Sc$_5$SiTe$_5$ in P-1, substitutional selenium on the tellurium site (Se$_{Te}$) (site 3 of 3), 1/15 substitution / HSE06 / density of states within about 0.4 eV of the Fermi level: 0.247 states/eV per atom